| Compound | Space group | Method | Result |
|---|---|---|---|
| MoV<sub>3</sub>Nb<sub>2</sub> | R-3m, no. 166 | DFT (r2SCAN) | resistivity times mean free path along worst axis 22.6 ×10⁻¹⁶ Ω m² |
| Ni<sub>2</sub>TaTe<sub>2</sub> | Pnma, no. 62 | r²SCAN+rVV10 | wavelength (dip in reflectance) 470 nm; reflectance (dip in reflectance) 42 % |
| In<sub>6</sub>RhGe<sub>2</sub> | P-62m, no. 189 | DFT (r2SCAN) | interband ε2 (3 eV) 15; interband ε2 (5 eV) 4.3 |
| ZrHTeBr | R3m | r²SCAN+rVV10 | electron density of states mass 3.2 m_e; effective density of conduction states at 300 K 1.4e+20 per cm³; distance to the next conduction band 0.46 eV; hole mass 0.76 m_e; hole density of states mass 2.9 m_e; effective density of valence states at 300 K 1.3e+20 per cm³ |